FeGaAl (I4mm), double counting: fixed, bands: r2scan, kelvin: 600, wavelength: 5000
functional: r2SCAN+DMFT at 600 K with a fixed double counting
E_g from paramagnetic DMFT optics: 0.0 eV
5000 nm optical reflectivity within DMFT: 51 %
DMFT solar absorptance of a flat surface: 47.1 %

MgIn₂Te₄ (I-4)
functional: perturbation theory (r2SCAN)
optical dielectric constant (AMSET input): 7.5

Ag₂CdSiTeSe₃ (P1)
functional: r2SCANh
formation enthalpy: -0.43 eV per atom

SrCaLaBiO₆ (P2₁)
functional: HSE06 hybrid DFT
calculated minimum vertical gap between the valence and conduction bands: 4.31 eV
ρ: 6.41 g/cm^3
decomposition energy ΔE_d (compound minus competing phases): -23 meV atom⁻¹

HfIr3 (Pm-3m)
functional: r2SCAN meta-GGA
formation enthalpy: -0.87 eV per atom

Ge₂Se₃ (Pnma)
functional: TASK
calculated E_g^dir − E_g (TASK): 0.18 eV

Mg₃Se₂S (Cc)
functional: HSE06 hybrid DFT
calculated bandgap energy: 3.81 eV

ordered Cd₀.₈Zn₀.₂Te (I-4)
functional: r2SCAN+rVV10
ρ: 5.77 g/cm^3
decomposition energy ΔE_d (compound minus competing phases): 3 meV atom⁻¹
cohesion energy: 2.47 eV per atom

Mg₂GeO₄ (Cmc2₁)
functional: r2SCAN0
net spin moment: 0.00 μB per atom

Ga₂SiS (I-42d)
functional: r2SCANh
mean atomic volume: 21.4 A^3/atom

CaHf₄N₆ (Cmcm)
functional: Boltzmann equation in r2SCAN
off-diagonal share of the lattice thermal conductivity at 300 K from r2SCAN Boltzmann transport: 2.81 %
ratio of largest to smallest principal lattice thermal conductivity at 300 K from the phonon Boltzmann equation at the r²SCAN level: 3.37
κ_lat along the lowest-conductivity axis (T = 300 K, BTE, r²SCAN): 6.86 W m-1 K-1
average phonon linewidth-to-frequency ratio at 300 K from the Boltzmann transport equation with r2SCAN: 1.19 %
isotropic average of the lattice thermal conductivity tensor at 300 K (Boltzmann transport, r2SCAN meta-GGA): 13.41 W m-1 K-1
r²SCAN κ_l,avg at T = 300 K and grain size d = 20 nm: 5.24 W m-1 K-1

CdSiN₂ (Pna2₁), temperature: 900
functional: Boltzmann equation in r2SCAN
isotropic average of the lattice thermal conductivity tensor at 900 K (Boltzmann transport, r2SCAN meta-GGA): 7.06 W m-1 K-1
κ_lat along the lowest-conductivity axis (T = 900 K, BTE, r²SCAN): 6.43 W m-1 K-1
ratio of largest to smallest principal lattice thermal conductivity at 900 K from the phonon Boltzmann equation at the r²SCAN level: 1.17
average phonon linewidth-to-frequency ratio at 900 K from the Boltzmann transport equation with r2SCAN: 2.85 %
off-diagonal share of the lattice thermal conductivity at 900 K from r2SCAN Boltzmann transport: 7.97 %

tetragonal spinel CuCr₂O₄, start: HSE06
functional: spin-polarised G₀W₀@HSE06
E(lowest unoccupied d) − E_CBM (G₀W₀/HSE06): 0.00 eV

La₃V₂N₆ (I4/mmm)
functional: r2SCAN meta-GGA
ρ: 6.58 g/cm^3
decomposition energy ΔE_d (compound minus competing phases): -140 meV atom⁻¹
cohesion energy: 6.07 eV per atom
DOS at E_F: 0.25 per eV per atom

half-Heusler ErNiBi (F-43m)
functional: HSE06 hybrid DFT
remark: 4f levels left out
calculated minimum vertical gap between the valence and conduction bands: 1.17 eV
calculated band gap with SOC: 0.23 eV

Y2GeO2 (I4/mmm)
functional: r2SCAN+rVV10, from the optical spectrum
plasma frequency of the Drude term: 4.84 eV